According to r2SCAN meta-GGA, Na10Mn13P12 [P-4m2] has a V/N of 18.6 Å3/atom.